Simulation summary

r²SCAN+U gives CaCoP2O7 (space group P-1) an electron effective mass for density of states calculations of 29 mₑ, an effective density of states in the conduction band at 300 K of 3.9e+21 per cm³, an energy offset of the next same-spin conduction band of 0.03 eV, a hole effective mass m_h* of 12 mₑ, a hole density-of-states effective mass of 8.3 mₑ and a 300 K effective density of valence-band states N_V of 6e+20 per cm³.

r²SCAN+U predicts that NaCrHf2F11 (space group P-1) has a hole effective mass along [110] of 7.1 mₑ.

r2SCAN predicts that YZnGa (space group Imm2) has a wavelength of the dip in R(λ) of 500 nm and a reflectance at the dip of 39 %.

r2SCAN gives ScZrCu4Ga2 (space group P-6m2) an ε_1 at 633 nm of 11 and an imaginary part of the dielectric constant at a wavelength of 633 nm of 16.

r²SCAN+U gives CoFeV4O12 (space group P1) a ⟨μ_spin(Co)⟩ including induced moments of 3 μ_B and a ⟨μ_spin(Fe)⟩ including induced moments of 4 μ_B.

r2SCAN gives LaPtGeO (space group P4/nmm) a V/N of 18.9 Å^3/atom.

r²SCAN+U shifted to the HSE06 gap gives Na4LiCo3O8 (space group C2/m) a zero-frequency electronic refractive index of 2.34, an electronic contribution to the dielectric constant of 5.47, a real part of the complex refractive index at 589 nm of 2.60, a Δn(λ → ∞) of 0.408, a birefringence (λ = 589 nm) of 0.629 and a lowest photon energy with direct absorption coefficient α_dir ≥ 1 μm⁻¹ of 2.37 eV.

r2SCAN gives HfPd6Ge (space group Cmmm) a ρλ product along the least favorable axis of 35.1 ×10⁻¹⁶ Ω m².

r²SCAN+U gives Li2NiMn2TiO8 (space group C2/m) a shortest Mn–O bond length of 1.90 Å, a shortest Li–O bond length of 1.91 Å, a shortest Ti–O bond length of 1.94 Å and a shortest Ni–O bond length of 2.05 Å.

r2SCAN predicts that Ni2AuGa2 (space group P4/mbm) has a ħω_p (intraband, unscreened) of 4.65 eV, a smallest principal Drude plasma energy ħω_p of 4.28 eV, a lowest plasmon energy of 13.95 eV, a total solar absorptance of an opaque surface of 45 %, a daylight transmission at 10 nm thickness of 21 % and a spectral width of the hyperbolic regime of 0.00 eV.

r2SCAN gives Sr10Ca (space group C2/m) an unscreened plasma frequency of 3.07 eV, an RMS Fermi velocity of 5.44 ×10⁵ m/s, a ρλ of 29.6 ×10⁻¹⁶ Ω m², a min. plasma freq. of 2.96 eV, a maximum Drude plasma frequency of 3.17 eV and a ρ × λ (best axis) of 27.8 ×10⁻¹⁶ Ω m².

r2SCAN gives AgZn14Al (space group Amm2) a silver 4d density of states at the Fermi energy per eV per silver atom of 0.038, a zinc 3d density of states at the Fermi energy per eV per zinc atom of 0.005 and an aluminum 3p density of states at the Fermi energy per eV per aluminum atom of 0.32.

r²SCAN+SOC gives CdSbI (space group P21/m) a r2SCAN band gap with spin-orbit coupling of 0.56 eV.

r2SCAN predicts that CaZn7O8 (space group P3m1) has a band gap E_g neglecting spin-orbit coupling (r2SCAN) of 1.55 eV.

r2SCAN predicts that Rb3ErF6 (space group Fm-3m) has an energy separation ΔE to the next valence band of 0.00 eV.

r2SCAN gives K3La2PrO6 (space group C2/m) a V/N of 18.4 Å^3/atom.